AgGaSiS4 (I-4), Ga vacancy
functional: r2SCAN with HSE06 band edges
remark: further charges may be stable
(2-/-) defect level above the top of the valence band: 1.49 eV
(2-/-) defect level below the bottom of the conduction band: 2.07 eV
(3-/2-) defect level above the top of the valence band: 2.08 eV
(3-/2-) defect level below the bottom of the conduction band: 1.47 eV

triclinic As$_{26}$Ga$_{27}$N (P1, No. 1), arsenic vacancy, site 1a at 0.87 0.5 0.22
functional: r2SCAN with HSE06 band edges
(-/+) defect level above the top of the valence band: 0.61 eV
(-/+) defect level below the bottom of the conduction band: 0.46 eV

wurtzite-stannite Cu$_{2}$HgS$_{4}$Si, copper vacancy
functional: DD-RSH-CAM
(-/0) defect level above the top of the valence band: 0.07 eV
(-/0) defect level below the bottom of the conduction band: 2.08 eV

Mg2Sn2As3P (C2), As vacancy, site 2a at 0 0.26 0
functional: DD-RSH-CAM
(0/+) defect level above the top of the valence band: 0.71 eV
(0/+) defect level below the bottom of the conduction band: 0.93 eV
(-/0) defect level above the top of the valence band: 0.97 eV
(-/0) defect level below the bottom of the conduction band: 0.68 eV

cubic O$_{6}$ScY$_{3}$ (Ia$\bar{3}$, No. 206), oxygen vacancy
functional: DD-RSH-CAM
(+/2+) defect level above the top of the valence band: 4.05 eV
(+/2+) defect level below the bottom of the conduction band: 2.67 eV
(0/+) defect level above the top of the valence band: 5.16 eV
(0/+) defect level below the bottom of the conduction band: 1.57 eV
(-/0) defect level above the top of the valence band: 6.16 eV
(-/0) defect level below the bottom of the conduction band: 0.56 eV

cubic diamond (C), complex formed by a substitutional tin impurity and a substitutional tin impurity
functional: r²SCAN
remark: Sn_C–Sn_C(+2) may not be converged; Sn_C–Sn_C(+1) may not be converged
(+/2+) defect level above the top of the valence band: 0.67 eV

Sr2CrN3 (P-1), S on N's site, site 2i at 0.13 0.35 0.74
functional: r2SCAN with HSE06 band edges
(0/+) defect level above the top of the valence band: 0.89 eV
(0/+) defect level below the bottom of the conduction band: 1.06 eV

tetragonal CdTe$_{2}$Zn (P$\bar{4}$m2, No. 115), vanadium-on-zinc substitution
functional: HSE
(0/+) defect level above the top of the valence band: 0.52 eV
(0/+) defect level below the bottom of the conduction band: 1.29 eV

orthorhombic In$_{2}$S$_{4}$Sr (Fddd, No. 70), indium self-interstitial
functional: r2SCAN+rVV10 with HSE06 band edges
remark: further charges may be stable
(2+/3+) defect level above the top of the valence band: 0.82 eV
(2+/3+) defect level below the bottom of the conduction band: 2.40 eV
(+/2+) defect level above the top of the valence band: 0.82 eV
(+/2+) defect level below the bottom of the conduction band: 2.39 eV
(0/+) defect level above the top of the valence band: 3.17 eV
(0/+) defect level below the bottom of the conduction band: 0.04 eV

monoclinic AsBePSi (Cc, No. 9), carbon-on-phosphorus substitution
functional: HSE
(-/0) defect level above the top of the valence band: 0.05 eV
(-/0) defect level below the bottom of the conduction band: 1.66 eV

monoclinic HfO$_{2}$ (P2$_{1}$/c, No. 14), silicon-on-hafnium substitution
functional: PBE0
(0/+) defect level above the top of the valence band: 1.07 eV
(-/0) defect level above the top of the valence band: 5.10 eV

monoclinic GeO$_{6}$Si$_{2}$ (C2/c, No. 15), aluminum-on-germanium substitution
functional: DD-RSH-CAM
remark: further charges may be stable
(-/0) defect level above the top of the valence band: 3.42 eV
(-/0) defect level below the bottom of the conduction band: 6.41 eV

YScO3 (P63cm), Co on Sc's site
functional: r2SCAN with HSE06 band edges
(2-/-) defect level above the top of the valence band: 4.61 eV
(2-/-) defect level below the bottom of the conduction band: 0.26 eV

Rb2Hg3S4 (Ibam), interstitial S
functional: DD-RSH-CAM
(0/2+) defect level above the top of the valence band: 1.39 eV
(0/2+) defect level below the bottom of the conduction band: 2.00 eV
(2-/0) defect level above the top of the valence band: 3.00 eV
(2-/0) defect level below the bottom of the conduction band: 0.39 eV

tetragonal BaO$_{3}$Ti (P4mm, No. 99), molybdenum-on-barium substitution
functional: DD-RSH-CAM
remark: By its imaginary polar vibration the perfect crystal would distort at 0 K, and these numbers are for the undistorted form
(3+/4+) defect level above the top of the valence band: 2.12 eV
(3+/4+) defect level below the bottom of the conduction band: 2.22 eV
(2+/3+) defect level above the top of the valence band: 2.52 eV
(2+/3+) defect level below the bottom of the conduction band: 1.82 eV

monoclinic CuNb$_{13}$O$_{33}$ (C2/m, No. 12), tungsten-on-niobium substitution, site 4i at 0.07 0 0.73
functional: HSE
remark: By its imaginary polar vibration the perfect crystal would distort at 0 K, and these numbers are for the undistorted form
(0/+) defect level above the top of the valence band: 1.97 eV
(0/+) defect level below the bottom of the conduction band: 0.00 eV

SrBiO2Br (Cmcm), Sr on Bi's site
functional: r2SCAN with HSE06 band edges
remark: further charges may be stable
(-/0) defect level above the top of the valence band: 1.08 eV
(-/0) defect level below the bottom of the conduction band: 3.18 eV

monoclinic Al$_{4}$O$_{8}$Si (C2/m, No. 12), magnesium-on-aluminum substitution, site 4i at 0.24 0 0.64
functional: HSE
remark: further charges may be stable
(-/0) defect level above the top of the valence band: 0.77 eV
(-/0) defect level below the bottom of the conduction band: 5.86 eV

chernovite (AsO$_{4}$Y), arsenic vacancy
functional: HSE
remark: further charges may be stable
(5-/3-) defect level above the top of the valence band: 4.41 eV
(5-/3-) defect level below the bottom of the conduction band: 1.70 eV

CuHg2AlS4 (I-4), N on S's site
functional: DD-RSH-CAM
(-/0) defect level above the top of the valence band: 1.52 eV
(-/0) defect level below the bottom of the conduction band: 0.26 eV

Ti2Ni2AlBi (I-42d), Te on Bi's site
functional: r2SCAN with HSE06 band edges
(0/+) defect level above the top of the valence band: 0.65 eV
(0/+) defect level below the bottom of the conduction band: 0.01 eV

trigonal In$_{2}$O$_{9}$Sc$_{4}$ (P$\bar{3}$c1, No. 165), chromium-on-scandium substitution
functional: HSE
(-/0) defect level above the top of the valence band: 4.69 eV
(-/0) defect level below the bottom of the conduction band: 0.74 eV

B-O$_{5}$Ta$_{2}$, interstitial palladium atom
functional: HSE
remark: further charges may be stable
(3+/4+) defect level above the top of the valence band: 1.76 eV
(3+/4+) defect level below the bottom of the conduction band: 2.94 eV
(2+/3+) defect level above the top of the valence band: 2.01 eV
(2+/3+) defect level below the bottom of the conduction band: 2.69 eV
(+/2+) defect level above the top of the valence band: 2.62 eV
(+/2+) defect level below the bottom of the conduction band: 2.08 eV

Si2N2O (Cmc21), B on Si's site next to B on Si's site
functional: r²SCAN
remark: the host may rearrange around B_Si–B_Si(0)
(-/0) defect level above the top of the valence band: 0.92 eV

triclinic AlO$_{4}$V (P$\bar{1}$, No. 2), vanadium vacancy, site 2i at 0.0 0.5 0.76
functional: r2SCAN with HSE06 band edges
remark: further charges may be stable
(0/+) defect level above the top of the valence band: 2.42 eV
(0/+) defect level below the bottom of the conduction band: 2.29 eV
(-/0) defect level above the top of the valence band: 2.72 eV
(-/0) defect level below the bottom of the conduction band: 1.99 eV
(3-/-) defect level above the top of the valence band: 3.68 eV
(3-/-) defect level below the bottom of the conduction band: 1.03 eV

sillenite Bi$_{12}$O$_{20}$Si, arsenic-on-silicon substitution
functional: HSE
(-/+) defect level above the top of the valence band: 3.13 eV
(-/+) defect level below the bottom of the conduction band: 0.48 eV

orthorhombic GaLaO$_{5}$Sr$_{2}$ (Fmmm, No. 69), nitrogen-on-oxygen substitution, site 16m at 0 0.15 0.15
functional: r2SCAN with HSE06 band edges
(2+/3+) defect level above the top of the valence band: 0.60 eV
(2+/3+) defect level below the bottom of the conduction band: 4.39 eV

monoclinic O$_{3}$SiZn pyroxene, silicon self-interstitial
functional: HSE
(2+/4+) defect level above the top of the valence band: 3.08 eV
(2+/4+) defect level below the bottom of the conduction band: 2.46 eV

tetragonal Ca$_{2}$Ge$_{7}$O$_{16}$ (P$\bar{4}$b2, No. 117), interstitial hydrogen atom
functional: DD-RSH-CAM
(-/+) defect level above the top of the valence band: 5.82 eV
(-/+) defect level below the bottom of the conduction band: 1.52 eV

cubic BaF$_{8}$Sr$_{3}$ (Pm$\bar{3}$m, No. 221), barium vacancy
functional: HSE
remark: further charges may be stable
(2-/-) defect level above the top of the valence band: 1.35 eV
(2-/-) defect level below the bottom of the conduction band: 7.28 eV

monoclinic MgTe$_{3}$Zn$_{2}$ (Cc, No. 9), zinc self-interstitial
functional: HSE
remark: further charges may be stable
(0/2+) defect level above the top of the valence band: 1.32 eV
(0/2+) defect level below the bottom of the conduction band: 1.27 eV

monoclinic Ba$_{2}$O$_{3}$Zn (C2/c, No. 15), chromium-on-zinc substitution
functional: r2SCAN with HSE06 band edges
(0/+) defect level above the top of the valence band: 3.11 eV
(0/+) defect level below the bottom of the conduction band: 1.30 eV
(-/0) defect level above the top of the valence band: 3.68 eV
(-/0) defect level below the bottom of the conduction band: 0.72 eV
(2-/-) defect level above the top of the valence band: 4.12 eV
(2-/-) defect level below the bottom of the conduction band: 0.29 eV